Simulation summary

Compound & Case & Theory & Remark & ¹³⁹La Fermi contact hyperfine coupling [MHz] & Anisotropic ¹³⁹La hyperfine coupling constant b (A∥ = a + 2b) [MHz] \\
\hline
hexagonal La$_2$O$_3$ & native O interstitial (O$_\text{i}$), charge -1, spin 1/2, about C2h symmetry, nucleus: La with 7 O at 2.35 to 2.72 Å, 4.82 Å from the atom with the most spin, mean of 2 alike & PBEsol on HSE06 geometries & this charge is never the stable one; the isotropic part lacks core polarization & 40.0 & 11.5 \\